First-principles data

Task: estimate the transition-state theory on optB88-vdW//r2SCAN+rVV10 result for MoO2Br2 adsorbed on a full inhibitor layer of (dimethylamino)trimethylsilane (bound by SiMe3(NMe2) → SiC5H14N* + ½ H2; 2.0 per nm²) on Mo (110), bare (1.54 nm² supercell) (remark: not checked against measurements; the inhibitors move aside, over an unknown barrier; with estimated vibrations).
Answer: Arrhenius activation energy Ea,des for desorption of the intact molecule, T = 400 °C 4.39 eV, decadic logarithm of the molecular desorption rate constant in s⁻¹ at 250 °C -24.1, decadic logarithm of the molecular desorption rate constant in s⁻¹ at 400 °C -14.7 and decadic logarithm of the molecular desorption rate constant in s⁻¹ at 550 °C -8.7

Task: estimate the LAK on r2SCAN geometries result for a Ga atom (bonded to 4 O; 3.24 Å from the defect) at an O vacancy (charge +2; the missing O was bonded to 1 In, 1 Ga and 2 Zn; nearest metals Zn at 2.3 Å, Zn at 2.3 Å, Ga at 2.9 Å, Ga at 3.2 Å and In at 3.7 Å) in amorphous mixed oxide of indium, gallium and zinc in the atomic proportions 4:2:3 (remark: such values missed their lab check; a learned potential made the glass; includes a lasting rearrangement of the glass).
Answer: C_Q(⁷¹Ga) 23.3 MHz

Task: estimate the ωB97M-V//ωB97X-D3(BJ) result for the gas-phase dissociative ionization e⁻ + SiH2(NsBu2) → SiH(NsBu2)⁺ + H + 2 e⁻ (remark: not checked against measurements).
Answer: minimum energy thermochemically required for the reaction at 0 K 9.65 eV

Q: What does r2SCAN-D4/SMD//B3LYP-D4 with no outer waters give for the reaction of [Hf(OH)₂(H₂O)₆]²⁺ with C₅H₈O₂ in water to give [Hf(C₅H₇O₂)(OH)(H₂O)₄]²⁺ and 3 H₂O (ligand, in any protonation state: acetylacetonate) (remark: not checked against measurements, and ωB97M-V/SMD's mean absolute error on binding constants is 8.1 log units)?
A: The log10 equilibrium constant (25 °C) is 10.3.